DFT results

transition-state theory on rev-vdW-DF2//r²SCAN+rVV10 predicts that the reaction Hf(NMe2)4 → HfC8H24N4(H)* (in which the surface's O-H bond parts, with what it took from the surface in brackets; Hf(NMe2)4 = tetrakis(dimethylamido)hafnium) at a full inhibitor layer of phenylphosphonic acid (bound by PhPO3H2 + OH* → PC6H5O3* + H* + H2O; 3.3 per nm²), less one molecule per cell, on amorphous HfO₂ surface with an OH density of 6.7 nm⁻² (1.19 nm² periodic slab, gas held at 10 Pa) (remark: not checked against measurements; from a constrained structure, not a true saddle; one patch of a glass that a learned potential made; the top may be a constrained point on the way into the layer; with estimated vibrations) has a log10 of the rate constant of the reaction from the adsorbed state in s⁻¹ (250 °C) of 1.2.
rev-vdW-DF2//r²SCAN+rVV10 gives the reaction [C6H5O3P]H* + MoO2Cl2 → [C6H5O3P]MoO2Cl* + HCl at a full inhibitor layer of phenylphosphonic acid (bound by PhPO3H2 + OH* → PC6H6O3* + H2O; 3.4 per nm²) on amorphous SiO₂ surface with an OH density of 4.1 nm⁻² (cell footprint 1.45 nm²) (remark: not checked against measurements; one patch of a glass that a learned potential made; the slab has a lower form) a transition-state energy (relative to the separated reactants) of 0.18 eV, an activation barrier (from the adsorbed state) of 1.09 eV and a reaction energy (from the separated reactants to the separated products) of -0.20 eV.
r²SCAN+rVV10 gives the reaction O-H* + Ru(dmbd)(CO)3 → O-Ru(CO)3(dmbd·H)* (Ru(dmbd)(CO)3 = tricarbonyl(2,3-dimethylbutadiene)ruthenium) on TiN(111), with a full layer of O in the places of the next N, and H on one O in three (0.93 nm² cell) (remark: this method missed its lab check on barriers; crowded by its periodic images) an activation barrier (from the adsorbed state) of 1.58 eV and a transition-state energy (relative to the separated reactants) of 0.73 eV.
transition-state theory on r²SCAN+rVV10 predicts that the reaction Mo(NtBu)2(NMe2)2 → Mo(NtBu)2(NMe2)* + NMe2* (Mo(NtBu)2(NMe2)2 = bis(tert-butylimido)bis(dimethylamido)molybdenum) at a full inhibitor layer of butanethiol (bound by BuSH → C4H9S* + ½ H2; 6.1 per nm²), less one molecule per cell, on bare (110) face of tungsten (1.48 nm² periodic slab, gas held at 10 Pa) (remark: not checked against measurements; a surface atom is drawn up, over an unknown barrier; from a constrained structure, not a true saddle; the final products' energy is unknown; the reference layer relaxed to a lower form; with estimated vibrations) has a log10 of the net rate per site in s⁻¹, ignoring competing reactions (150 °C) of -74.4, a log10 of the net rate per site in s⁻¹, ignoring competing reactions (250 °C) of -61.5 and a log10 of the net rate per site in s⁻¹, ignoring competing reactions (350 °C) of -52.6.
transition-state theory on optB88-vdW//r²SCAN+rVV10 predicts that the reaction Si2Cl6 → Si(SiCl3)Cl2* + Cl* at a full inhibitor layer of aniline (bound by aniline → C6H6N* + ½ H2; 5.4 per nm²), less one molecule per cell, on bare (111) face of copper (1.48 nm² periodic slab, gas held at 10 Pa) (remark: not checked against measurements; with estimated vibrations) has a Arrhenius activation energy of the reaction from the adsorbed state (400 °C) of 1.81 eV, a log10 of the rate constant of the reaction from the adsorbed state in s⁻¹ (400 °C) of -0.5, a log10 of the reverse rate constant in s⁻¹ (400 °C) of -1.8 and a log10 of the forward rate per site in s⁻¹, ignoring the reverse reaction (400 °C) of -10.5.
r²SCAN+rVV10 gives the reaction Cu(hfac)2 → C10HCuF12O4* + H* (by C-H scission; Cu(hfac)2 = bis(hexafluoroacetylacetonato)copper) on bare Ru(0001) (1.57 nm² cell) a C-H distance at the transition state (a bond that the reaction breaks) of 1.28 Å, a lower bound on the transition state's imaginary frequency of 440 cm-1 and a zero-point correction to the transition-state energy (relative to the separated reactants) of -0.31 eV.